First-principles data

Zr$_4$CuC$_2$S (P$\bar{6}$m2, no. 187) by r²SCAN → site-projected magnetic moment of Cu 0.08 μ_B
C$_2$H$_{14}$N$_2$Nd$_2$O$_{16}$S$_4$ (P2$_1$/c, no. 14) by r²SCAN+rVV10 shifted to the HSE06 gap → static index of refraction (electronic only) 1.65, optical permittivity ε$_{opt}$ 2.72, refractive index n (λ = 589 nm) 1.66, long-wavelength birefringence 0.066, optical anisotropy Δn (589 nm) 0.070, Abbe number 62
Sc$_2$PdAg (P4/mmm, no. 123) by r²SCAN → small-sphere absorption in water over the 400–700 nm range 29 μm²/μm³, small-sphere absorption in water over the 700–1350 nm range 8.6 μm²/μm³
Hf$_3$Cu (P4/mmm, no. 123) by r²SCAN → bulk elastic modulus 119 GPa